| Compound | Space group | System | Functional | Distance between Bi and its nearest neighbor C in the +1 charge state [Å] | Bi displacement from the ideal lattice site, charge state +1 [Å] | Distance between Bi and its nearest neighbor C in the 0 charge state [Å] | Bi displacement from the ideal lattice site, charge state 0 [Å] | Distance between Bi and its nearest neighbor C in the -1 charge state [Å] | Bi displacement from the ideal lattice site, charge state -1 [Å] |
|---|---|---|---|---|---|---|---|---|---|
| C | Fd-3m | Bi on C's site | DFT-r2SCAN | 1.92 | 0.01 | 1.95 | 0.03 | 1.98 | 0.08 |